Calculations on a N–C defect pair (NO–CO) in monoclinic zirconia (space group P21/c, No. 14) (in its lowest form at each charge) with r²SCAN (remark: not checked against measurements) yield a lowest principal value of the elastic dipole (positive if it expands the crystal) (charge +1, Fermi level at the valence band top) of -4.1 eV, a middle principal value of the elastic dipole (positive if it expands the crystal) (charge +1, Fermi level at the valence band top) of 2.7 eV and a highest principal value of the elastic dipole (positive if it expands the crystal) (charge +1, Fermi level at the valence band top) of 5.1 eV.
With HSE06 on r2SCAN geometries, we obtain for a Zn atom (neighbours O at 1.86, 1.91 and 1.92 Å; nearest metal Zn at 2.98 Å; 2.32 Å from the defect) at an O vacancy (charge +1; the missing O was bonded to 1 In, 1 Ga and 2 Zn; nearest metals Ga at 1.9 Å, Zn at 2.0 Å, Zn at 2.3 Å, In at 2.8 Å and Ga at 3.5 Å) in In-Ga-Zn oxide (amorphous, 1:3:6 metal atomic ratio) (remark: a learned potential made the glass; this form is never the stable one in HSE06) a net s spin on the atom (in its PAW sphere) of -0.001 electrons, a net p spin on the atom (in its PAW sphere) of 0.003 electrons and a net d spin on the atom (in its PAW sphere) of 0.007 electrons.